Calculated properties

compound & system & theory & remark & reaction energy (from the separated reactants to the adsorbed products) [eV] & reaction energy (from the separated reactants to the separated products) [eV] \\
\hline
amorphous HfO2 with 6.7 OH/nm² & reaction O-H* + Hf(OtBu)4 → O-Hf(OtBu)3* + tBuOH (Hf(OtBu)4 = tetrakis(tert-butoxo)hafnium) at a full inhibitor layer of acetic acid (bound by AcOH + OH* → C2H3O2* + H2O; 6.7 per nm²), less one molecule per cell,, 1.19 nm² cell & r2SCAN+rVV10 & not checked against measurements; a surface atom is drawn up, over an unknown barrier; one patch of a glass that a learned potential made & -0.43 & -0.14 \\